Ti7C3N4 (I4mm), external pressure of 3 GPa | LAK | density of states within about 0.4 eV of the Fermi energy 0.314 states/eV per atom
CoNi3W8 (Pm-3m) | AM05 | density of states within about 0.4 eV of the Fermi energy 1.228 states/eV per atom | spin polarisation of the electronic states near the Fermi level -8.94 % | largest local spin magnetic moment μ_spin 0.909 μ_B
V5NbC3N3 (P3m1) | GGA-PBE | density of states within about 0.4 eV of the Fermi energy 0.554 states/eV per atom
Sr3HfRuO7 (I4mm) | GGA-PBE (remark: doubtful) | density of states within about 0.4 eV of the Fermi energy 0.236 states/eV per atom
Mg10AlAs (Amm2), +1.2% uniaxial strain along [010] | GGA-PBEsol | density of states within about 0.4 eV of the Fermi energy 0.391 states/eV per atom | tension-positive uniaxial stress 0.696 GPa
ZrTa3Nb4N8 (P3m1) | r²SCAN | density of states within about 0.4 eV of the Fermi energy 0.219 states/eV per atom
Ti3TaO8 (P2/m) | GGA-PBE (remark: doubtful) | density of states within about 0.4 eV of the Fermi energy 0.358 states/eV per atom | spin polarisation of the electronic states near the Fermi level 43.92 %
TiMoN2 (Cc), +1.5% biaxial strain in the (100) plane, other dimensions held | GGA-PBEsol | density of states within about 0.4 eV of the Fermi energy 0.390 states/eV per atom | strain energy per atom 10.76 meV/atom | average in-plane stress (σxx + σyy)/2 (tensile > 0) 11.96 GPa
SrRuO3 (Pnma), [001] axis strained uniaxially by -2% | GGA-PBEsol | density of states within about 0.4 eV of the Fermi energy 0.832 states/eV per atom | strain energy per atom 2.337 meV/atom | tension-positive uniaxial stress -3.093 GPa
ordered Zr0.5Ti0.5N (C2/m), [001] axis strained uniaxially by -4.5% | vdW-DF-cx | density of states within about 0.4 eV of the Fermi energy 0.379 states/eV per atom
ZrMoSi4 (P2), +0.8% biaxial strain in the (010) plane | r²SCAN | density of states within about 0.4 eV of the Fermi energy 0.261 states/eV per atom | strain energy per atom 2.143 meV/atom | average in-plane stress (σxx + σyy)/2 (tensile > 0) 2.864 GPa
ordered CuTe0.5Se0.5 (P-6m2) | r2SCAN+rVV10 | density of states within about 0.4 eV of the Fermi energy 0.338 states/eV per atom
ordered Ta0.25Nb0.75Co2 (P-4m2), (001) in-plane biaxial strain of -3% | r²SCAN | density of states within about 0.4 eV of the Fermi energy 1.286 states/eV per atom
La4PdCoO8 (C2/m) | GGA-PBEsol | density of states within about 0.4 eV of the Fermi energy 0.324 states/eV per atom | spin polarisation of the electronic states near the Fermi level -55.19 % | largest local spin magnetic moment μ_spin 2.000 μ_B
TaNbW2S8 (Pmm2), +4.5% biaxial strain in the (010) plane, other dimensions held | GFN1-xTB (tight binding) | density of states within about 0.4 eV of the Fermi energy 0.589 states/eV per atom | strain energy per atom 40.22 meV/atom | average in-plane stress (σxx + σyy)/2 (tensile > 0) 7.400 GPa
W3TaS5Se3 (P3m1), at the lattice parameters of W3VS5Se3 | rev-vdW-DF2 | density of states within about 0.4 eV of the Fermi energy 0.232 states/eV per atom
MgZn4O8 (F-43m) | GGA-PBE (remark: doubtful) | density of states within about 0.4 eV of the Fermi energy 1.242 states/eV per atom
Ba4As3 (I-43d), -1.5% uniaxial strain along [001] | PBE+D4 | density of states within about 0.4 eV of the Fermi energy 0.657 states/eV per atom | strain energy per atom 1.421 meV/atom | tension-positive uniaxial stress -0.885 GPa
CsW3Cl9 (P-3), (0001) in-plane biaxial strain of +1.6% | r²SCAN (remark: doubtful: the average over energy may be far from the value at the Fermi level itself, and can even change the other way) | density of states within about 0.4 eV of the Fermi energy 0.356 states/eV per atom
Sn5SSe5Te4 (P3m1) | DFT-LDA (remark: doubtful: the average over energy may be far from the value at the Fermi level itself, and can even change the other way) | density of states within about 0.4 eV of the Fermi energy 0.412 states/eV per atom
CuTe (P63/mmc) | r²SCAN | density of states within about 0.4 eV of the Fermi energy 0.325 states/eV per atom
MgAg6P4 (P-6m2) | revPBE | density of states within about 0.4 eV of the Fermi energy 0.331 states/eV per atom
NbSn2 (Fddd), [001] axis strained uniaxially by +2.4% | vdW-DF2 | density of states within about 0.4 eV of the Fermi energy 0.543 states/eV per atom
NbW2MoSi8 (Cmmm), (100) in-plane biaxial strain of -1.5% | r²SCAN (remark: doubtful: the average over energy may be far from the value at the Fermi level itself, and can even change the other way) | density of states within about 0.4 eV of the Fermi energy 0.215 states/eV per atom
Ta2NbWO8 (P2/m) | GGA-PBEsol | density of states within about 0.4 eV of the Fermi energy 0.450 states/eV per atom
Pd3Cd7 (Im-3m), at the lattice parameters of Pd3Ga7 | GGA-PBEsol | density of states within about 0.4 eV of the Fermi energy 0.329 states/eV per atom
La2Ta2O9 (C2/m) | GGA-PBE (remark: doubtful) | density of states within about 0.4 eV of the Fermi energy 0.091 states/eV per atom
HfMo2N3 (C2/m) | r²SCAN | density of states within about 0.4 eV of the Fermi energy 0.325 states/eV per atom
Ba2Ti2Fe2As4O (I4/mmm), +3.6% biaxial strain in the (001) plane | GGA-PBEsol (remark: doubtful) | density of states within about 0.4 eV of the Fermi energy 0.765 states/eV per atom
BaHfV2O7 (Imma) | r²SCAN | density of states within about 0.4 eV of the Fermi energy 0.194 states/eV per atom | spin polarisation of the electronic states near the Fermi level 97.97 % | largest local spin magnetic moment μ_spin 1.202 μ_B
BiTiO3 (R3m) | GGA-PBEsol | density of states within about 0.4 eV of the Fermi energy 0.545 states/eV per atom | maximum zone-centre phonon frequency ω_max of the modelled cell 766.1 cm⁻¹
NbW2MoSe8 (Pmm2) | r2SCAN+rVV10 | density of states within about 0.4 eV of the Fermi energy 0.258 states/eV per atom